At the HISS level, the (10-10) surface of MgCdZnSe3 [P63mc] (10.8 Å film) shows a computed smallest direct gap of 2.880 eV.

According to MS2, the (110) surface of RbKNaSb [F-43m] (14.4 Å film) has a computed smallest direct gap of 0.620 eV.

At the DFT-r2SCAN level, the (001) surface of Ba₂SnTe₃ [C2/c] (18.1 Å thick film) shows a computed smallest direct gap of 1.878 eV.

At the HISS+SOC level, LiLuTe2 [R-3m] shows a computed smallest direct gap of 3.130 eV.

According to r²SCAN+rVV10, the (010) surface of Ba6PtS5 [C2/m] (20.1 Å film) has a computed smallest direct gap of 2.071 eV.

According to DFT-HSE06, the (010) surface of Cd₃Hg₂Se₂Te₃ [Cm] (6.7 Å thick film) has a computed smallest direct gap of 1.821 eV.

According to DFT-PBEsol, the (010) surface of GaAl₃P₂Sb₂ [Cm] (6.2 Å thick film) has a computed smallest direct gap of 0.203 eV.

According to HSE06+D3, a sheet of AlCl3 [R-3] (2 layers) has a computed smallest direct gap of 7.093 eV.